First-principles data

PBEsol on rescaled r2SCAN geometries run on additional N atom in a-Ta50N32O18, in one cell, at the most stable site, with nearby atoms Ta 1.98, Ta 2.01, Ta 2.10, Ta 2.16 Å away, without zero-point energy (remark: not checked against measurements; a site's energy may be too low, if the glass itself settled; a most stable site has a host atom moved to another place, and a lower one may have been missed; a learned potential made the glass) finished: solution energy at the most stable site (per atom, from N2 gas) = -2.37 eV
r²SCAN run on additional C atom in a-Ti35Si22N43, in one cell, at the most stable site, with nearby atoms Ti 2.04, Ti 2.11, Ti 2.11, Ti 2.12, Ti 2.15, Ti 2.18 Å away, without zero-point energy (remark: not checked against measurements; a site's energy may be too low, if the glass itself settled; a most stable site has a host atom moved to another place, and a lower one may have been missed; a learned potential made the glass) finished: solution energy at the most stable site (per atom, from diamond) = -0.96 eV
r²SCAN run on additional C atom in a-Ta75Si25, mean over cells, without zero-point energy (remark: not checked against measurements; the glass itself settled at a site, which makes this unsure; a most stable site has a host atom moved to another place, and a lower one may have been missed; a learned potential made the glass) finished: solution energy at the most stable site (per atom, from diamond) = -1.79 eV
r²SCAN run on additional N atom in a-Ta4N, in one cell, at the most stable site, with nearby atoms Ta 2.08, Ta 2.09, Ta 2.11, Ta 2.14, Ta 2.15 Å away, without zero-point energy (remark: not checked against measurements; a learned potential made the glass) finished: solution energy at the most stable site (per atom, from N2 gas) = -2.92 eV